First-principles data

We ran PBE on a (1 0 0) slab of In$_3$AsSb$_2$ [No. 44] (film thickness 9.2 Å) and found that its electron affinity is 4.0 eV. When a (1 0 0) slab of indium aluminum antimonide (In$_2$AlSb$_3$) [No. 119] (film thickness 4.5 Å) is calculated with HSE06, the electron affinity is 3.5 eV. When a nanosheet of Bi$_2$Sb$_2$S$_3$Te$_3$ [No. 8] (number of layers: 2) is calculated with LDA (remark: doubtful), the electron affinity is 5.6 eV. When a (1 1 0) slab of zinc-blende boron phosphide [No. 216] (film thickness 14.4 Å) is calculated with HSE06, the electron affinity is 4.9 eV. When a (0 0 1) slab of GeSi$_2$ [No. 15] (H-terminated 12.9 Å slab) is calculated with BLYP, the electron affinity is 3.5 eV. When a nanosheet of lithium bismuth chloride (LiBiCl$_4$) [No. 12] (number of layers: 2) is calculated with RPBE+D3, the electron affinity is 4.4 eV. When a (11$\bar{2}$0) slab of cesium rubidium titanium fluoride (CsRbTiF$_6$) [No. 156] (film thickness 9.1 Å) is calculated with PBE, the electron affinity is 3.4 eV. When a (11$\bar{2}$0) slab of Y$_2$OTe$_2$ [No. 187] (film thickness 8.0 Å) is calculated with LDA, the electron affinity is 3.7 eV. We ran HSE06 on a (0 1 0) slab of In$_2$Al$_2$N$_3$P [No. 8] (film thickness 7.0 Å) and found that its electron affinity is 4.0 eV. When a (11$\bar{2}$0) slab of CaGaGeH [No. 156] (film thickness 6.2 Å) is calculated with HSE06@PBE, the electron affinity is 3.4 eV. When Pb$_4$SSe$_2$Te (110) [P4mm, #99] (t$_{film}$ = 9.2 Å) is calculated with PBE, the electron affinity is 3.9 eV. We ran PBEsol on a nanosheet of CdSbO$_3$ and found that its electron affinity is 5.9 eV. We ran PBE on a (0 1 0) slab of gold(III) sulfide [No. 43] (film thickness 7.2 Å) and found that its electron affinity is 4.9 eV. We ran PBE on a (11$\bar{2}$0) slab of Al$_2$NP [No. 160] (film thickness 3.4 Å) and found that its electron affinity is 3.2 eV. We ran PBEsol on a (1 1 0) slab of In$_2$NP [No. 26] (film thickness 13.3 Å) and found that its electron affinity is 4.7 eV. We ran PBE on a nanosheet of tungsten ditelluride and found that its electron affinity is 3.5 eV. We ran PBE+D3 on a (1 1 0) slab of ordered NaBr$_{0.5}$Cl$_{0.5}$ [No. 123] (film thickness 8.7 Å) and found that its electron affinity is 2.0 eV. We ran PBE+D3(BJ) on a nanosheet of TlGaSeTe [No. 160] (1-layer) (remark: doubtful) and found that its electron affinity is 4.8 eV. We ran PBEsol on a (1 1 0) slab of Li$_2$ClF [No. 123] (film thickness 7.2 Å) (remark: doubtful: the cells may differ in a second way, such as a distortion that only some of them made, so their differences needn't come from the stated change) and found that its electron affinity is 1.3 eV. When a nanosheet of tin diselenide is calculated with HSE06@PBE, the electron affinity is 5.0 eV. We ran PBE+D3 on a nanosheet of ordered Mg$_{0.5}$Cd$_{0.5}$Cl$_2$ [No. 12] (1-layer) and found that its electron affinity is 3.7 eV. When a (1 1 0) slab of zinc-blende cadmium telluride (film thickness 9.3 Å) is calculated with PBE, the electron affinity is 3.9 eV. When CdTe (F-43m) is measured, the electron affinity is 4.5 eV (300 K). When a (0 1 0) slab of rubidium aluminate [No. 33] (film thickness 4.0 Å) is calculated with PBE, the electron affinity is 2.0 eV. We ran PBEsol+D3(BJ) on a (11$\bar{2}$0) slab of CdHgSeTe [No. 156] (film thickness 9.1 Å) and found that its electron affinity is 4.1 eV.